First-principles data

compound  space group  case  functional  result
Cu2HgSnSSe3  #8  gallium-for-tin substitution, 1 in every 4 substituted  GGA-PBEsol  substitution energy E_sub -0.51 eV
AuCu5  Cmmm  -  HSEsol  DOS within ~0.4 eV of EF 0.216 states/eV per atom